Computed values

Crystal & Symmetry & Case & Method & Remark & Result \\
\hline
Pd2LaMgLi & No. 22 & - & r2SCAN+SOC & - & density of states within about 0.4 eV of the Fermi level 0.435 states/eV per atom; energy of mixing from Mg2LaPd2 and Li2LaPd2 in the I4/mmm structure -15.68 meV/atom \\
V3Ti3C4Si2 & No. 156 & lattice parameters set to Ti3Ta3C4Si2 values & rSCAN & - & density of states within about 0.4 eV of the Fermi level 0.485 states/eV per atom \\
Ni6Zr2HfSc3 & No. 12 & (001) biaxial strain, ε_∥ = +2%, ε_⊥ = 0 & GGA-PBEsol & - & density of states within about 0.4 eV of the Fermi level 0.904 states/eV per atom; energy relative to the unstrained cell 10.99 meV/atom; mean in-plane stress, positive in tension 5.338 GPa \\
Cu2Rh4Zr5Hf & No. 107 & (110) plane strained biaxially by +3% & GGA-PBEsol & - & density of states within about 0.4 eV of the Fermi level 0.885 states/eV per atom; energy relative to the unstrained cell 8.359 meV/atom; mean in-plane stress, positive in tension 2.575 GPa \\
PtIr2Zr & No. 65 & - & TPSS & - & density of states within about 0.4 eV of the Fermi level 0.523 states/eV per atom \\
ordered PbGe1.5Si1.5 & No. 38 & - & SCAN & - & density of states within about 0.4 eV of the Fermi level 0.070 states/eV per atom \\
V10ScZr & No. 12 & - & HSE06 & - & density of states within about 0.4 eV of the Fermi level 1.072 states/eV per atom \\
Zr6PtBi2 & P-62m & - & GGA-PBEsol & - & density of states within about 0.4 eV of the Fermi level 0.746 states/eV per atom; shear modulus (Hill average) 59.63 GPa; Young's modulus (Hill average) 153.4 GPa; elastic constant C11 198.0 GPa; elastic constant C12 90.90 GPa; elastic constant C13 83.11 GPa \\
W4V3NbZr4 & No. 10 & - & r²SCAN & - & density of states within about 0.4 eV of the Fermi level 1.138 states/eV per atom; highest zone-centre vibration of the computed cell 305.2 cm⁻¹; energy of mixing from ZrNbW and ZrVW in the Imma structure 2.052 meV/atom \\
BiTi2Sb3 & No. 42 & - & r²SCAN & - & density of states within about 0.4 eV of the Fermi level 0.406 states/eV per atom \\
Cd6Se2Te3S & No. 5 & - & r²SCAN & - & density of states within about 0.4 eV of the Fermi level 0.158 states/eV per atom \\
In2Au3AgY2 & No. 115 & - & GGA-PBEsol & - & density of states within about 0.4 eV of the Fermi level 0.384 states/eV per atom; shear modulus (Hill average) 25.93 GPa; Young's modulus (Hill average) 71.72 GPa; highest zone-centre vibration of the computed cell 172.1 cm⁻¹; energy of mixing from YAg2In and YAu2In in the Fm-3m structure -6.088 meV/atom; Poisson's ratio (Hill average) 0.383 \\
CrV2ScN & P4/mmm & - & HSE06 & doubtful: the cells may be in different spin or electronic states, so their differences needn't come from the stated change & density of states within about 0.4 eV of the Fermi level 0.609 states/eV per atom \\
VTa5CN5 & No. 156 & - & rev-vdW-DF2 & - & density of states within about 0.4 eV of the Fermi level 0.295 states/eV per atom \\
Cu3SrBaO5 & No. 38 & - & LDA & - & density of states within about 0.4 eV of the Fermi level 0.300 states/eV per atom; energy of mixing from Sr2Cu3O5 and Ba2Cu3O5 in the Cmmm structure 14.99 meV/atom \\
Ru9Mo2Nb & No. 164 & - & r2SCAN+rVV10 & - & density of states within about 0.4 eV of the Fermi level 0.946 states/eV per atom; energy of mixing from NbRu3 and MoRu3 in the Pm-3m structure -3.325 meV/atom \\